{"formula": "Al on the Hf sublattice paired with a missing O atom at the 180° ferroelectric domain wall on (010) in polar orthorhombic (Pca2₁) HfO₂", "case": "with the tetragonal pattern kept and the polar layers in register, charge +1, defect at (0, 0, 0) and (0.25, -0.25, 0.25) of the non-polar parent's cell, 3-fold O site, one defect per 53 Å² of wall, wall moving with oxygen staying in its cation tetrahedron", "xc": "r2SCAN+rVV10", "remark": "not checked against measurements", "domain-wall motion barrier without the defect, for the same wall area [eV]": 0.264}